Compound, Space group, Functional, Formation energy from the elements [eV/atom], experiment
Cu2Fe5(PO4)6, #2, r2SCAN+U, -2.10, -
V2O5, #62, r2SCAN+rVV10, -2.48, V2O5 (Pmmn): formation enthalpy = -1558 kJ/mol (298 K)
Ag2ZnSiO4, #82, r2SCAN meta-GGA, -1.60, -
FeTe2, #205, r2SCAN meta-GGA, -0.04, "FeTe2 (ε, Pnnm): formation enthalpy = -17.3 kcal/mol (298 K)"